DFT results

| Crystal | Symmetry | Case | Method | Remark | Result |
|---|---|---|---|---|---|
| ordered In$_{2}$Te$_{0.5}$S$_{0.5}$ | Amm2, orthorhombic | - | HSE12s | - | DOS near E$_{F}$ (about ±0.4 eV) 0.281 states/eV per atom |
| Hf-Au-In-Ga compound Hf$_{2}$Au$_{2}$InGa | R3m, rhombohedral | 1 + 1 superlattice | PBEsol | - | electron effective mass 0.33 m0 |
| Rb2Pt3Se4 | Fmmm | - | r2SCAN | - | mass per unit volume 7.088 g/cm3; average nearest-neighbour interatomic distance 2.748 Å; a 6.603 Å; unit cell dimension b 11.37 Å; unit-cell edge length c 13.39 Å; average distance d$_{avg}$ from Se to the 3 nearest atoms 2.474 Å |
| calcium cadmium zinc selenide Ca$_{2}$CdZnSe$_{4}$ | Pmm2, orthorhombic | - | r2SCAN | - | electron effective mass 0.22 m0 |
| calcium zinc phosphide CaZnP | C2/m, monoclinic | - | PET-OMat-S (machine-learned potential) | - | arithmetic mean of the Voigt and Reuss shear moduli 28.42 GPa; VRH-averaged elastic modulus E 72.86 GPa; isotropic Poisson ratio (VRH) 0.282; polycrystalline longitudinal sound velocity 5.164 km s⁻¹; polycrystalline transverse sound velocity 2.846 km s⁻¹; θ$_{D}$ from elastic constants 339.5 K |
| Ni-Pt-Cu compound NiPtCu$_{6}$ | P4/nmm, tetragonal | 2 + 2 superlattice | EAM (force field) | - | B$_{0}$ 143 GPa |
| AgIn$_{4}$LiSn$_{2}$Sr$_{2}$ | Amm2, orthorhombic | 1 + 1 superlattice | PBEsol | - | DOS near E$_{F}$ (about ±0.4 eV) 0.251 states/eV per atom |
| Fe-Pt-Ni compound FePtNi | P$\bar{6}$m2, hexagonal | - | RPA@PBEsol | doubtful: it includes the strain energy of another functional's geometry | enthalpy of formation -0.18 eV/atom |
| Hf-Pd-Cu compound Hf$_{4}$PdCu | Cmmm, orthorhombic | - | LDA | - | DOS near E$_{F}$ (about ±0.4 eV) 0.629 states/eV per atom |
| Sc3BiSeS | Pmmm | 1 + 1 superlattice | r2SCAN | - | average distance d$_{avg}$ from Se to the 6 nearest atoms 2.763 Å |
| chromium molybdenum boride CrMoB$_{3}$ | C2/m, monoclinic | 2 + 2 superlattice | MACE-MPA-0 (machine-learned potential) | - | enthalpy of formation -0.40 eV/atom |
| In2GaAlSb4 | Cm | - | LAK | doubtful: it includes the strain energy of another functional's geometry | enthalpy of formation -0.26 eV/atom |
| AgAuIn4 | P4/mbm | 2 + 2 superlattice | PBEsol | doubtful | DOS near E$_{F}$ (about ±0.4 eV) 0.342 states/eV per atom |
| Cu-Pd-Au-Sn compound Cu$_{2}$PdAuSn$_{2}$ | P4/nmm, tetragonal | 2 + 2 superlattice | HSE06 | - | DOS near E$_{F}$ (about ±0.4 eV) 0.272 states/eV per atom |
| Ce2IrPtSi2 | Imm2 | 1 + 1 superlattice | PET-OMat-S (machine-learned potential) | - | enthalpy of formation -1.02 eV/atom |
| GeSb$_{2}$Se$_{4}$ | - | two-dimensional crystal | MS2 | doubtful | EA 5.48 eV |